Simulation summary

* Ca₂IrZn₆ in No. 164: r2SCAN (remark: metallic, and in good metals electrons carry most of the heat) electronic heat conductivity λe at room temperature by the Wiedemann–Franz–Lorenz law 36 W/m-K, K/μ 2.76, vl 4.03 km s⁻¹, speed of sound (transverse waves) 1.99 km s⁻¹, Debye sound velocity vD 2.24 km s⁻¹, Debye temperature 255 K, minimum phonon thermal conductivity 0.66 W/m-K
* Ta₃Se₄S₂ in No. 156: r²SCAN+rVV10 μ_0M_s 0.13 T, P(EF) -37 %
* Ba₃Sn₂VO₉ in No. 12: r²SCAN+U energy separation to the next valence band of the same spin 0.97 eV
* AgMgIrF6 in P-31c: r2SCAN shortest Mg–F bond length 2.00 angstrom, shortest Ir–F bond length 2.02 angstrom, shortest Ag–F bond length 2.45 angstrom
* Au₅Bi₆ in No. 12: r²SCAN+rVV10 average atomic basin volume of gold from Bader analysis 23.7 Å^3, average atomic basin volume of bismuth from Bader analysis 26.4 Å^3
* Ga₃Al₂P₃S₃ in No. 25: HSE06 computed direct gap Eg^dir 2.74 eV, computed SOC-corrected band gap 2.67 eV
* Na₂TlFeF₆ in No. 146: r²SCAN+U gap to the next-higher conduction band in the same spin channel 0.00 eV, mh* 7.2 mₑ, hole density-of-states effective mass 6.5 mₑ, VB effective density of states at room temperature 4.2e+20 cm⁻³, energy separation to the next valence band of the same spin 0.01 eV
* Sr₂Mg₃Pd₄ in No. 64: r2SCAN ρλ along the worst axis 30.6 ×10⁻¹⁶ Ω m²
* Hf₂ZrNi₂Rh₂As₄ in No. 6: r2SCAN mean atomic volume 16.6 Å³/atom
* Hf₂CrB₆ in No. 191: r2SCAN magnitude of ms(Cr) with SOC 2.32 Bohr magnetons, net spin magnetic moment including spin–orbit interaction 2.25 μB per formula unit
* CaMgCu₂ in No. 166: r2SCAN compression modulus 44 GPa
* Pd₂AuZn₅ in No. 139: r2SCAN elastic stiffness C11 186 GPa, elastic stiffness C12 87.1 GPa, elastic stiffness C13 124 GPa, elastic stiffness C33 139 GPa, elastic stiffness C44 61.6 GPa, elastic stiffness C66 26.8 GPa